DFT results

[TASK on r2SCAN geometries] InGaZnO4 (R3m) with W on 25% of the Ga sites (3.1×10²¹ cm⁻³), crystal with Ga and Zn in separate layers, periodic array of neutral dopants, at the undoped r2SCAN lattice, site symmetry m, no spin-orbit coupling (remark: not checked against measurements; another form is close in energy, and other methods may prefer it; dopant states pin the Fermi level, so the carrier count is an estimate): E_F relative to the CB edge = 0.850 eV
[LAK on r2SCAN geometries] ZnO (space group P63mc) with 1.39% Hf occupancy of the Zn sites (5.9×10²⁰ Hf atoms per cm³), periodic dopants in charge state q = 0, undoped lattice parameters from r2SCAN, w/o SOC (remark: not checked against measurements): E_F relative to the CB edge = 1.175 eV